Simulation summary

Measurements on ZnGeP2 (I-42d) find a thermal conductivity of 0.35 W/(cm K), or 35 W/(m K) (chalcopyrite, single crystal). When chalcopyrite zinc germanium diphosphide is calculated with Slack's formula on r2SCAN's elastic constants, the lattice thermal conductivity estimated with the Slack equation at 300 K is 15.6 W/mK.

We ran Slack's formula on r2SCAN's elastic constants on zinc-blende beryllium monosulfide and found that its lattice thermal conductivity estimated with the Slack equation at 300 K is 76.4 W/mK.

We ran Slack's formula on r2SCAN's elastic constants on β-tin(II) tetraborate and found that its lattice thermal conductivity estimated with the Slack equation at 300 K is 28.49 W/mK.

When spinel manganese gallium oxide is calculated with Slack's formula on r2SCAN+U's elastic constants, the lattice thermal conductivity estimated with the Slack equation at 300 K is 5.12 W/mK.

We ran Slack's formula on r2SCAN+U's elastic constants on CrP₂O₇ [#14] and found that its lattice thermal conductivity estimated with the Slack equation at 300 K is 2.9 W/mK.

When CdAlSbTe [Pmn21] is calculated with Slack's formula on r2SCAN+rVV10's elastic constants, the lattice thermal conductivity estimated with the Slack equation at 300 K is 2.3 W/mK.

When Mg₂Si₅N₈ [#9] is calculated with Slack's formula on r2SCAN's elastic constants, the lattice thermal conductivity estimated with the Slack equation at 300 K is 19.4 W/mK.

When Ga₂SiTe [#122] is calculated with Slack's formula on r2SCAN's elastic constants, the lattice thermal conductivity estimated with the Slack equation at 300 K is 7.7 W/mK.